{"formula": "near-interface Si dangling bond backed by three N, Si3N4 on the polar faces of Al0.25Ga0.75N", "case": "5.1 Å into the amorphous Si3N4 from interface 2, the N face, (000-1), of Al0.25Ga0.75N against Si3N4, total charge +1, reaction: Si-H + H on an anion → bare Si + H2", "xc": "HISS", "remark": "one path at one site in one model; the H2 is bound to the site; not checked against measurements", "energy of the transition state relative to the neutral dangling bond alone, H2 in the gas and a hole at the valence edge of Al0.25Ga0.75N [eV]": -1.89, "energy of the final state relative to the neutral dangling bond alone, H2 in the gas and a hole at the valence edge of Al0.25Ga0.75N [eV]": -2.55}